DFT-r2SCAN run on RuIrO4 (P-421m), neutral vacancy on the O sublattice (next to 2 Ir and 1 Ru), 24-atom cell finished: mean outward shift of the defect site's first shell of neighbours = -0.145 Å, largest shift of a host atom = 0.244 Å